[r2SCAN ΔSCF on r2SCAN+rVV10 geometries] amorphous HfO2 with 6.7 OH per nm², Xe atom (no bond to the surface) of reacted XeF2 (split into Xe (with no bond to the surface) and 2 × F (on Hf)), coverage 0.84 per nm² (remark: not checked against measurements; one small patch, and a learned potential made the glass; other products may be lower): shift in Xe 3d5/2 core ionisation energy relative to xenon attached to 2 F in XeF2 gas = -4.99 eV, Xe 3d5/2 binding-energy shift excluding final-state relaxation, relative to Xe coordinated to 2 F in gaseous XeF2 = -3.99 eV, final-state term of ΔBE(Xe 3d5/2) vs. gas-phase XeF2 (reference Xe bonded to 2 F) = -1.00 eV